r2SCAN + T-matrix and Boltzmann transport run on 4H-SiC, Ni interstitial, 4H structure, charge-neutral defects, mean over crystallographic directions (remark: this method missed its lab check) finished: defect concentration at which κ_latt(300 K) is 10% below its defect-free value = 2.4e+18 cm⁻³, defect concentration at which κ_latt(300 K) is 50% below its defect-free value = 7.4e+19 cm⁻³